Calculated properties

TM predicts that PtIrCu2 [Fm-3m] has an energy of formation of 0.15 eV per atom.
mBEEF predicts that SrCa2As2 [P-3m1] has an energy of formation of -1.31 eV per atom.
GGA-PBEsol predicts that TaGe2 [Fddd] has an energy of formation of -0.27 eV per atom.
GGA-PBEsol predicts that Mg4TeSe3 [Pm-3m] has an energy of formation of -1.11 eV per atom.
GGA-PBEsol predicts that Nb3MoC2N2 [Pmm2] has an energy of formation of -0.73 eV per atom.
GGA-PBEsol gives In2GaAlSb4 [Pm] an energy of formation of -0.08 eV per atom.
PET-OMAD-S (machine-learned potential) predicts that Ga4Al3As7 [R3m] has an energy of formation of -0.36 eV per atom.
HSE06 predicts that NbRuP [F-43m] has an energy of formation of -0.81 eV per atom.
HSE06 predicts that Ta3Nb3Pt2 [R32] (remark: doubtful: it includes the strain energy of another functional's geometry) has an energy of formation of -0.52 eV per atom.
r²SCAN gives Mg4SSe2Te [R3m] an energy of formation of -1.38 eV per atom.
AM05 predicts that Cd2SnSSe2 [P3m1] (remark: doubtful: it includes the strain energy of another functional's geometry) has an energy of formation of -0.40 eV per atom.
mBEEF predicts that HfTiN2 [Pmma] (remark: doubtful: it includes the strain energy of another functional's geometry) has an energy of formation of -1.73 eV per atom.